Calculated properties

crystal, system, functional, remark, gallium-71 quadrupolar coupling C_Q [MHz]
amorphous Ga2O3, "Ga atom (bonded to 4 O; 3.72 Å from the defect) at an O vacancy holding one H (charge +1; as H on metal; the missing O was bonded to 3 Ga; nearest metals Ga at 1.7 Å, Ga at 1.9 Å, Ga at 2.1 Å, Ga at 3.3 Å and Ga at 3.4 Å)", HSE06 on r2SCAN geometries, such values missed their lab check; a learned potential made the glass, 31.2
a-InGaZnO4 at a low density of 5.24 g/cm³, "Ga atom (bonded to 4 O; 3.89 Å from the defect) at an O vacancy holding one H (charge +1; as H on metal; the missing O was bonded to 1 Ga and 2 Zn; nearest metals Ga at 1.6 Å, Zn at 2.0 Å, Zn at 2.1 Å, Zn at 3.4 Å and Ga at 3.6 Å)", HSE06 on r2SCAN geometries, such values missed their lab check; a learned potential made the glass, 12.6